Simulation summary

Vanadium incorporated on the Al sublattice in alpha-Al$_{2}$O$_{3}$ (R$\bar{3}$c) (charge 0, spin 1, about C3 symmetry, nucleus: Al with 6 O at 1.85 to 1.97 Å, 2.81 Å from the atom with the most spin, mean of 3 alike) was studied in DD-PBE0 on HSE06 geometries (remark: the isotropic part lacks core polarization), where its ²⁷Al isotropic hyperfine coupling constant equals 2.43 MHz and its ²⁷Al dipolar hyperfine coupling b (A$_{∥}$ = a$_{iso}$ + 2b) equals 0.87 MHz.

The Zr-H pair ($\mathrm{Zr_{Al}}$–$\mathrm{H_{i}}$) in aluminum nitride AlN (charge -1, spin 1/2, about Cs symmetry, nucleus: Al with 4 N at 1.85 to 1.91 Å, 3.06 Å from the atom with the most spin) was studied in HSE06 (remark: the isotropic part lacks core polarization), where its ²⁷Al isotropic hyperfine coupling constant equals 26.9 MHz and its ²⁷Al dipolar hyperfine coupling b (A$_{∥}$ = a$_{iso}$ + 2b) equals 0.49 MHz.